crystal & space group & theory & result \\
\hline
TlYSe2 & P6_3/mmc, #194 & r2SCAN+rVV10 & effective mass of electrons in the (001) plane 0.49 mₑ; electron effective mass along c 0.55 mₑ \\
CsAlP2TeS6 & C2, #5 & r2SCAN+rVV10 & electron effective mass along [010] 0.72 mₑ; electron m* at 7° relative to the a axis 2.8 mₑ; electron effective mass at 7° from c* 11 mₑ \\
CsSmMnBr6 & P312, #149 & r2SCAN+U+rVV10 & effective mass of electrons in the (001) plane 0.99 mₑ; electron effective mass along c 3.6 mₑ \\
Li2BiS3 & P-1 & DFT (r2SCAN) & electron m* at 7° relative to the a axis 0.13 mₑ; m_e* at 15° from the (010) plane normal 3.8 mₑ; electron effective mass at 7° from c* 10 mₑ \\
Cs2CuAuBr2Cl4 & I4/mmm, #139 & r2SCAN+rVV10 & effective mass of electrons in the (001) plane 0.25 mₑ \\
C12H24INaO6 & R-3, #148 & r2SCAN+rVV10 & effective mass of electrons in the (001) plane 1.2 mₑ; electron effective mass along c 0.85 mₑ \\
Sr2GaNbO6 & I4/m, #87 & DFT (r2SCAN) & effective mass of electrons in the (001) plane 2.5 mₑ; electron effective mass along c 1.3 mₑ \\
Sr2GeTe4 & Ama2, #40 & r2SCAN+rVV10 & electron effective mass along c 0.27 mₑ; conduction-band effective mass along a 0.30 mₑ; electron effective mass along [010] 0.38 mₑ \\